HSE06 ΔSCF on r2SCAN+rVV10 geometries gives a Hf atom (in C4H11HfO2; bonded to H and 2 O, and to 2 O of the surface) of the adsorbed product of the step O-Hf(OEt)3* → O-HfH(OEt)2* + MeCH=O (earlier: Hf(OEt)4 monomer binds at O-H and loses OEt as EtOH) on α-cristobalite SiO2(101) with 4.9 single silanols per nm² (coverage 0.61 per nm²) (remark: not checked against measurements; the product may have lower forms; less sure for a transition metal in a compound) a core-level Hf 4f7/2 binding-energy shift (relative to Hf bonded to 4 O in gaseous Hf(OEt)4) of 0.47 eV.
HSE06 ΔSCF on r2SCAN+rVV10 geometries gives a surface Hf atom (bonded to 5 O, and to N of the adsorbate; 0.9 Å below the adsorbate-free surface's top heavy atom) beside intact adsorbed N2O on bare monoclinic HfO2(001) (coverage 0.95 per nm²) (remark: its lab check passed, but had no case like this; the surface is metastable, as it has a lower form; less sure for a transition metal in a compound) a Hf 4f7/2 CLS relative to the substrate component of 0.33 eV.